DFT results

| Formula | Symmetry | Functional | Result | observed |
|---|---|---|---|---|
| MoSeS (molybdenum sulfide selenide) | P-3m1 | HSE06 | calculated direct band gap 1.99 eV | - |
| Ca1 P2 Zn2 | P-3m1 | HSE06 | calculated direct band gap 1.96 eV | - |
| Cd4ZnSe5 | I-4m2 | HSE06 | calculated direct band gap 1.62 eV; calculated Eg (with SOC) 1.48 eV | - |
| chalcopyrite silver gallium selenide | I-42d | r2SCAN+rVV10 | calculated direct band gap 0.81 eV | band gap = 1.83 eV (chalcopyrite, 300 K) |